Formula	Case	Method	Remark	O 1s XPS binding energy shift (initial-state approximation) referenced to the mean of all O sites in the defect-free film [eV]	O 1s binding energy shift in the initial-state approximation, relative to the same atom without the defect [eV]
amorphous InGaZnO$_4$	O atom (bonded to 1 In, 1 Ga and 1 Zn; 3.08 Å from the defect) at an O vacancy (charge 0; the missing O was bonded to 1 In, 1 Ga and 1 Zn; nearest metals Ga at 1.7 Å, Zn at 1.8 Å, In at 2.4 Å, Zn at 3.2 Å and In at 3.4 Å)	DFT-r2SCAN	not checked against measurements; a learned potential made the glass; with the core hole its sign may differ	-0.43	-0.01